First-principles data

Formula	Space group	Method	Result
Ce2RbBr7	Cmmm	hybrid DFT (HSE06)	magnitude of the largest Ce magnetic moment within atomic spheres 0.99 μ_B
CuYbCs2Cl6	Fm-3m	hybrid DFT (HSE06)	magnitude of the largest Yb magnetic moment within atomic spheres 0.97 μ_B
Cu2TlO2	Imma	hybrid DFT (HSE06)	magnitude of the largest Cu magnetic moment within atomic spheres 0.69 μ_B; magnitude of the largest O magnetic moment within atomic spheres 0.14 μ_B
CrPbCs2Br6	I4/mmm	hybrid DFT (HSE06)	magnitude of the largest Cr magnetic moment within atomic spheres 3.54 μ_B
ZnFe2(SO4)4·14H2O	P-1	hybrid DFT (HSE06)	magnitude of the largest Fe magnetic moment within atomic spheres 4.09 μ_B
Ta2MnRa3O9	P-3m1	hybrid DFT (HSE06)	magnitude of the largest Mn magnetic moment within atomic spheres 4.31 μ_B
C10H14Cd2Cl4CuN4O8	P-1	hybrid DFT (HSE06)	magnitude of the largest Cu magnetic moment within atomic spheres 0.76 μ_B
BiMnIrO6	P42nm	hybrid DFT (HSE06)	magnitude of the largest Mn magnetic moment within atomic spheres 3.47 μ_B; magnitude of the largest Ir magnetic moment within atomic spheres 0.51 μ_B
KCuAlF6	Pnma	hybrid DFT (HSE06)	magnitude of the largest Cu magnetic moment within atomic spheres 0.83 μ_B
Ru3Se8	R-3	hybrid DFT (HSE06)	magnitude of the largest Ru magnetic moment within atomic spheres 0.49 μ_B
AgSr3O4	P4/mmm	hybrid DFT (HSE06)	magnitude of the largest O magnetic moment within atomic spheres 0.46 μ_B; magnitude of the largest Ag magnetic moment within atomic spheres 0.32 μ_B
V2Ni2EuO8	R-3	hybrid DFT (HSE06)	magnitude of the largest Eu magnetic moment within atomic spheres 6.88 μ_B; magnitude of the largest Ni magnetic moment within atomic spheres 1.70 μ_B